Simulation summary

Ca2Ti2SnSiO10 [C2], +2.25% biaxial strain in the (010) plane, other dimensions held by DSH => theoretical energy band gap 5.67 eV
ScAl2GaN4 [Pmm2] by r2SCANh => theoretical energy band gap 3.78 eV
Cu₃Se₂Tl [C2/m] by HSE => theoretical energy band gap 0.92 eV
ordered CdS₀.₂₅Se₀.₇₅ [R3m], biaxially strained by +2% in the (0001) plane by r²SCAN => theoretical energy band gap 1.01 eV
Y3NiLi2Al3 [P-62m] by HSE => theoretical energy band gap 0.00 eV
Li₃Te [Pm3̄m], at the lattice parameters of Ag₃Te by HSE => theoretical energy band gap 0.00 eV
TiMoGe2 [Imm2] by PBEsol+DMFT => theoretical energy band gap 0.00 eV
SrLa2Au [P4mm] by HSE03 => theoretical energy band gap 0.00 eV